Computed values

Task: estimate the r²SCAN with HSE06 band edges result for V_Te in Li₈N₂Te (space group No. 109).
Answer: emission bandwidth at room temperature for electron capture by a center of charge +1 0.41 eV